According to HSE06, Rb6W2O9 (I4/m) has a calculated smallest valence-to-conduction band separation at the same k-point of 2.95 eV.
At the r²SCAN level, Ho2ScIr2Si3 (Cmcm, #63) shows an atomic volume of 18.1 Å3/atom.
At the r²SCAN level, Ta4Ga2C (Pbam, #55) shows a net magnetic moment μ of 0.00 Bohr magnetons per atom.
According to r²SCAN+rVV10, ordered Cd0.8Zn0.2O (I4/m, #87) has an enthalpy of formation of -1.34 eV atom⁻¹.
At the r²SCAN+U level, Bi2NiO4 (P4/ncc, #130) shows an enthalpy of formation of -1.26 eV atom⁻¹.
According to r²SCAN+rVV10, Pb3Ti2SnO12 (P-1) has a ρ_calc of 7.90 g/cm^3, an E_hull (compound itself excluded from the hull) of 10 meV atom⁻¹ and an energy of cohesion of 5.11 eV atom⁻¹.
At the r²SCAN+U level, iron(III) molybdate (P21/c, #14) shows a B0 of 19 GPa.
At the HSE06 level, NaBTeO5 (Pna21) shows a calculated smallest valence-to-conduction band separation at the same k-point of 4.42 eV.